Simulation summary

formula & symmetry & case & method & result \\
\hline
Ga2 S1 Te1 & C2/m, No. 12 & - & MGGAC & mean electron effective mass 0.34 m_e \\
B20 RuGe & - & Ti dopant on a Ru site, 1 in 16 & DFT-PBEsol & substitution energy -0.81 eV \\